First-principles data

Calculations on I$_6$InNa$_2$Sb (R3, #146) with PBEsol (remark: doubtful) yield a static dielectric constant of 18.8.
Calculations on CsInO$_2$ (cesium indium oxide) (R$\bar{3}$m, #166) with r2SCAN yield a static dielectric constant of 13.5.
Calculations on Bi$_2$In$_2$OS$_5$ (P1, #1) with PBEsol yield a static dielectric constant of 39.1.
With r2SCAN, we obtain for KCuCl$_2$ (potassium copper chloride) (I$\bar{4}$2d, #122) a static dielectric constant of 9.0.
With r2SCAN, we obtain for O$_6$Sb$_2$SnSr (R3, #146) ([0001] axis strained uniaxially by +3%) (remark: doubtful) a static dielectric constant of 6.9.
With PBEsol, we obtain for NaAg$_3$ZrSe$_4$ (sodium silver zirconium selenide) (P$\bar{4}$3m, #215) (under biaxial strain of +1% in the (111) plane) a static dielectric constant of 7.5.
Calculations on NaCaLaBr$_6$ (sodium calcium lanthanum bromide) (P3, #143) with PBEsol yield a static dielectric constant of 11.5.
Calculations on Ga$_2$Te$_5$ (gallium telluride) (I4/m, #87) (applied [001]–[110] shear of +1.2%) with PBEsol (remark: doubtful) yield a static dielectric constant of 25.3.
With PBEsol, we obtain for CdSSe$_2$Zn$_2$ (Cm, #8) (remark: doubtful) a static dielectric constant of 10.4.
With r2SCAN, we obtain for K$_2$CaMgAs$_2$ (potassium calcium magnesium arsenide) (P$\bar{4}$m2, #115) a static dielectric constant of 11.8.
Calculations on 2H-AgAlO$_2$ ([0001] axis strained uniaxially by +3%) with PBEsol+D3(BJ) yield a static dielectric constant of 11.2.
With PBEsol, we obtain for Ag$_2$ScInS$_4$ (silver scandium indium sulfide) (I$\bar{4}$, #82) a static dielectric constant of 10.2.